Simulation summary

Hf3PtS8 (space group P-3m1) by HSE06+D3(BJ) (remark: doubtful: it includes the strain energy of another functional's geometry) => formation energy from the elements -1.5 eV atom⁻¹
Ta2Mo4C3 (space group C2/m), C2/m order with 44% unlike pairs by PET-OMat-S (machine-learned potential) => formation energy from the elements -0.3 eV atom⁻¹
CeSc2In3 (space group P4/mmm) by OFR2 (remark: doubtful: it includes the strain energy of another functional's geometry) => formation energy from the elements -0.5 eV atom⁻¹
PdCu4Ag (space group F-43m) by MS-B86bl (remark: doubtful: it includes the strain energy of another functional's geometry) => formation energy from the elements 0.0 eV atom⁻¹
D019 Fe3Sn (space group P63/mmc) by SevenNet-0 (machine-learned potential) => formation energy from the elements 0.0 eV atom⁻¹
Hf10Al6N (space group P-31m) by PBEsol => formation energy from the elements -0.5 eV atom⁻¹
TaPdCuIn (space group F-43m) by LDA => formation energy from the elements -0.1 eV atom⁻¹
Li2TeI6 (space group R-3) by optB88-vdW => formation energy from the elements -1.0 eV atom⁻¹
Ag8Cu (space group P-3m1) by vdW-DF-cx (remark: doubtful: it includes the strain energy of another functional's geometry) => formation energy from the elements 0.0 eV atom⁻¹
Cd3Mg3SSe5 (space group Cm) by HSE06 => formation energy from the elements -1.1 eV atom⁻¹
Ni3Sn2Sb (space group P4/mmm) by rSCAN (remark: doubtful: it includes the strain energy of another functional's geometry) => formation energy from the elements 0.1 eV atom⁻¹
YGe2 (space group I41/amd) by r2SCAN => formation energy from the elements -0.6 eV atom⁻¹
AgIn6Sb (space group P4/mmm) by HSE06 => formation energy from the elements 0.0 eV atom⁻¹
PbGe4Se5 (space group Immm) by r2SCAN => formation energy from the elements -0.2 eV atom⁻¹
In2Ga3Al3P8 (space group P3m1) by PBEsol => formation energy from the elements -0.4 eV atom⁻¹
Ta2W2S7Te (space group P3m1) by LDA (remark: doubtful: it includes the strain energy of another functional's geometry) => formation energy from the elements -1.0 eV atom⁻¹
WV2C (space group Cmcm) by PBEsol => formation energy from the elements -0.3 eV atom⁻¹
BaBiTe2F (space group C2/m) by HSE06+D3(BJ) => formation energy from the elements -1.7 eV atom⁻¹
Zn2SnGeAs4 (space group Aem2) by PBEsol => formation energy from the elements -0.1 eV atom⁻¹
FePtCuNi2 (space group Pm), Pm order with 43% unlike pairs by MACE-MPA-0 (machine-learned potential) => formation energy from the elements 0.0 eV atom⁻¹
Na2PdS2 (space group Cmc21) by PET-OMat-S (machine-learned potential) => formation energy from the elements -0.9 eV atom⁻¹
GeS (space group Pmma) by mBEEF (remark: doubtful: it includes the strain energy of another functional's geometry) => formation energy from the elements -0.3 eV atom⁻¹ [measured: GeS (Pnma): formation enthalpy -69 kJ/mol (298 K)]
BaCaCu4O6 (space group Pmm2) by WC (remark: doubtful: it includes the strain energy of another functional's geometry) => formation energy from the elements -1.4 eV atom⁻¹
Mo4N3 (space group C2/m) by PBEsol => formation energy from the elements -0.5 eV atom⁻¹
Pb5Sn2S7 (space group Immm) by SOGGA (remark: doubtful: it includes the strain energy of another functional's geometry) => formation energy from the elements -0.5 eV atom⁻¹
ordered Cu5Al0.5In0.5 (space group P-62m) by SCAN+rVV10 => formation energy from the elements -0.1 eV atom⁻¹
Ta2GaSi (space group P63/mmc) by PET-OMAD-S (machine-learned potential) => formation energy from the elements -0.1 eV atom⁻¹
ScPtAuCu (space group Pmmm) by WC (remark: doubtful: it includes the strain energy of another functional's geometry) => formation energy from the elements -0.6 eV atom⁻¹
ordered CdSe0.125Te0.875 (space group Fmm2) by PBEsol+D3 (remark: doubtful: it includes the strain energy of another functional's geometry) => formation energy from the elements -0.3 eV atom⁻¹
AsSb2Se4 (space group R-3m) by PET-MAD-S 1.6 (machine-learned potential) (remark: doubtful: it includes the strain energy of another functional's geometry) => formation energy from the elements -0.1 eV atom⁻¹
HfTe (space group P63/mmc) by PET-OMat-S (machine-learned potential) => formation energy from the elements -0.6 eV atom⁻¹
Hf4GaGeC2 (space group P-6m2) by LDA => formation energy from the elements -0.9 eV atom⁻¹